Tm3Mg2Al (space group P-3m1), (01-12) surface by r²SCAN → surface energy σ 1.15 J/m²